| Compound | Symmetry | Method | Remark | Result |
|---|---|---|---|---|
| InVI3 | Cmcm | r²SCAN+U | the magnetic order is undecided | largest atomic moment 2.72 μB; magnetisation 0.00 T; lead of parallel spins over the best other order 0.0 meV per magnetic atom |
| pyrochlore Y₂Pt₂O₇ | - | r2SCAN meta-GGA | - | shear modulus 103 GPa; Young's modulus 266 GPa |
| LiV3O4 | Cmmm | r2SCAN meta-GGA | - | volume 9.2 Å³/atom |
| Ca₃C₁₆Cl₂ | R-3m, no. 166 | r²SCAN+rVV10 | - | bulk modulus 128 GPa |
| calcium titanium oxide Ca₂TiO₄ | Pba2, no. 32 | r2SCAN meta-GGA | - | formation energy -3.36 eV/atom |
| palladium platinum telluride PdPtTe₃ | P2₁/m, no. 11 | HSE06 hybrid DFT | - | computed band gap 0.00 eV |
| cesium rhodium gold germanide CsRhAuGe₂ | F222, no. 22 | r2SCAN meta-GGA | - | density 7.31 g/cm³; cohesive energy 3.71 eV/atom; states at Fermi level 0.317 per eV per atom |
| potassium manganese oxide KMn₈O₁₆ | P1, no. 1 | r²SCAN+U | the magnetic order is undecided | largest atomic moment 3.18 μB; magnetisation 0.30 T; lead of parallel spins over the best other order -12.3 meV per magnetic atom |